monoclinic ordered Ba0.5Sr0.5TiO3 (space group Cm) ([100]–[010] shear strain: +4.5%) was studied in TPSS, where its calculated electronic band gap equals 2.2 eV. Experiment gives Ba0.5Sr0.5TiO3 (alloy, Pm-3m) an optical gap of 3.96 eV (film). Within rev-vdW-DF2, YScGa4N6 (space group Cm) (+1.2% biaxial strain in the (001) plane) is found to have a calculated electronic band gap of 2.4 eV. SnSiO4 (space group Cmmm) (+1% biaxial strain in the (010) plane) was studied in DFT (PBE), where its calculated electronic band gap equals 1.9 eV. Within HSE06@PBE, tetragonal Cs3ZnCl5 (space group I4/mcm) (+1.5% [100] uniaxial strain) is found to have a calculated electronic band gap of 5.8 eV. Within DFT (PBE), trigonal ordered In0.5Ga0.5P (space group P3m1) is found to have a calculated electronic band gap of 0.6 eV. In the lab, In0.5Ga0.5P (phase not stated) shows a band gap of 1.86 eV (lattice-matched to GaAs; varies with ordering). Within DFT-LDA, KYF4 (space group R-3m) (+4.5% shear strain between [0001] and [1-100]) is found to have a calculated electronic band gap of 7.2 eV. In2Te5 (space group I4/m) was studied in HSE06@PBE, where its calculated electronic band gap equals 1.6 eV. Within DFT (PBEsol), tetragonal Ba2FeMoO6 (space group P4/mmm) (P4/mmm atomic arrangement with 67% mixed pairs) is found to have a calculated electronic band gap of 0.0 eV.